gaseous SnCl3, name: tin trichloride | binary-encounter-Bethe (BEB) theory on Hartree-Fock orbitals with an ωB97M-V threshold (remark: not checked against measurements) | total ionization cross section at an incident electron energy of 70 eV: 12.5 Å² | total ionization cross section at an incident electron energy of 100 eV: 11.9 Å² | total ionization cross section at an incident electron energy of 200 eV: 9.05 Å² | total ionization cross section at an incident electron energy of 500 eV: 5.13 Å² | total ionization cross section at an incident electron energy of 1000 eV: 3.06 Å²
gaseous Ru(CO)4(N2), name: tetracarbonyl(dinitrogen)ruthenium | binary-encounter-Bethe (BEB) theory on Hartree-Fock orbitals with an ωB97M-V threshold (remark: not checked against measurements; Hartree-Fock's electronic state may differ from DFT's) | total ionization cross section at an incident electron energy of 70 eV: 17.1 Å² | total ionization cross section at an incident electron energy of 100 eV: 17.6 Å² | total ionization cross section at an incident electron energy of 200 eV: 15.1 Å² | total ionization cross section at an incident electron energy of 500 eV: 9.47 Å² | total ionization cross section at an incident electron energy of 1000 eV: 5.90 Å²
gaseous LaH2(OH), name: dihydrido(hydroxo)lanthanum | binary-encounter-Bethe (BEB) theory on Hartree-Fock orbitals with an ωB97M-V threshold (remark: not checked against measurements; Hartree-Fock's electronic state may differ from DFT's) | total ionization cross section at an incident electron energy of 70 eV: 8.74 Å² | total ionization cross section at an incident electron energy of 100 eV: 8.29 Å² | total ionization cross section at an incident electron energy of 200 eV: 6.41 Å² | total ionization cross section at an incident electron energy of 500 eV: 3.71 Å² | total ionization cross section at an incident electron energy of 1000 eV: 2.24 Å²
gaseous LiI, name: lithium iodide | binary-encounter-Bethe (BEB) theory on Hartree-Fock orbitals with an ωB97M-V threshold (remark: not checked against measurements) | total ionization cross section at an incident electron energy of 70 eV: 8.73 Å² | total ionization cross section at an incident electron energy of 100 eV: 7.68 Å² | total ionization cross section at an incident electron energy of 200 eV: 5.32 Å² | total ionization cross section at an incident electron energy of 500 eV: 2.83 Å² | total ionization cross section at an incident electron energy of 1000 eV: 1.65 Å²
gaseous CF2I, name: difluoroiodomethyl radical | binary-encounter-Bethe (BEB) theory on Hartree-Fock orbitals with an ωB97M-V threshold (remark: not checked against measurements) | total ionization cross section at an incident electron energy of 70 eV: 7.89 Å² | total ionization cross section at an incident electron energy of 100 eV: 7.79 Å² | total ionization cross section at an incident electron energy of 200 eV: 6.39 Å² | total ionization cross section at an incident electron energy of 500 eV: 3.89 Å² | total ionization cross section at an incident electron energy of 1000 eV: 2.40 Å²
gaseous NbFCl, name: chlorofluoroniobium | binary-encounter-Bethe (BEB) theory on Hartree-Fock orbitals with an ωB97M-V threshold (remark: not checked against measurements; Hartree-Fock's electronic state may differ from DFT's) | total ionization cross section at an incident electron energy of 70 eV: 8.57 Å² | total ionization cross section at an incident electron energy of 100 eV: 8.42 Å² | total ionization cross section at an incident electron energy of 200 eV: 6.84 Å² | total ionization cross section at an incident electron energy of 500 eV: 4.12 Å² | total ionization cross section at an incident electron energy of 1000 eV: 2.53 Å²
gaseous RuBr2(CO)2, name: dibromodicarbonylruthenium | binary-encounter-Bethe (BEB) theory on Hartree-Fock orbitals with an ωB97M-V threshold (remark: not checked against measurements; Hartree-Fock's electronic state may differ from DFT's) | total ionization cross section at an incident electron energy of 70 eV: 17.1 Å² | total ionization cross section at an incident electron energy of 100 eV: 16.7 Å² | total ionization cross section at an incident electron energy of 200 eV: 13.4 Å² | total ionization cross section at an incident electron energy of 500 eV: 7.98 Å² | total ionization cross section at an incident electron energy of 1000 eV: 4.88 Å²
gaseous SiCl2(PH3), name: dichloro(phosphine)silicon | binary-encounter-Bethe (BEB) theory on Hartree-Fock orbitals with an ωB97M-V threshold (remark: not checked against measurements) | total ionization cross section at an incident electron energy of 70 eV: 14.3 Å² | total ionization cross section at an incident electron energy of 100 eV: 13.4 Å² | total ionization cross section at an incident electron energy of 200 eV: 10.1 Å² | total ionization cross section at an incident electron energy of 500 eV: 5.66 Å² | total ionization cross section at an incident electron energy of 1000 eV: 3.36 Å²
gaseous Ti(SMe)4, name: tetrakis(methanethiolato)titanium | binary-encounter-Bethe (BEB) theory on Hartree-Fock orbitals with an ωB97M-V threshold (remark: not checked against measurements; Hartree-Fock's electronic state may differ from DFT's) | total ionization cross section at an incident electron energy of 70 eV: 29.2 Å² | total ionization cross section at an incident electron energy of 100 eV: 27.8 Å² | total ionization cross section at an incident electron energy of 200 eV: 21.4 Å² | total ionization cross section at an incident electron energy of 500 eV: 12.3 Å² | total ionization cross section at an incident electron energy of 1000 eV: 7.37 Å²
gaseous SnS, name: tin monosulfide | binary-encounter-Bethe (BEB) theory on Hartree-Fock orbitals with an ωB97M-V threshold (remark: not checked against measurements) | total ionization cross section at an incident electron energy of 70 eV: 8.78 Å² | total ionization cross section at an incident electron energy of 100 eV: 7.86 Å² | total ionization cross section at an incident electron energy of 200 eV: 5.55 Å² | total ionization cross section at an incident electron energy of 500 eV: 2.98 Å² | total ionization cross section at an incident electron energy of 1000 eV: 1.74 Å²
gaseous ZnCl2(PMe3), name: dichloro(trimethylphosphine)zinc | binary-encounter-Bethe (BEB) theory on Hartree-Fock orbitals with an ωB97M-V threshold (remark: not checked against measurements) | total ionization cross section at an incident electron energy of 70 eV: 20.4 Å² | total ionization cross section at an incident electron energy of 100 eV: 19.8 Å² | total ionization cross section at an incident electron energy of 200 eV: 15.8 Å² | total ionization cross section at an incident electron energy of 500 eV: 9.42 Å² | total ionization cross section at an incident electron energy of 1000 eV: 5.79 Å²
gaseous PbI2, name: lead diiodide | binary-encounter-Bethe (BEB) theory on Hartree-Fock orbitals with an ωB97M-V threshold (remark: not checked against measurements; too low, as an outer core shell is left out) | total ionization cross section at an incident electron energy of 70 eV: 14.8 Å² | total ionization cross section at an incident electron energy of 100 eV: 13.3 Å² | total ionization cross section at an incident electron energy of 200 eV: 9.42 Å² | total ionization cross section at an incident electron energy of 500 eV: 5.06 Å² | total ionization cross section at an incident electron energy of 1000 eV: 2.96 Å²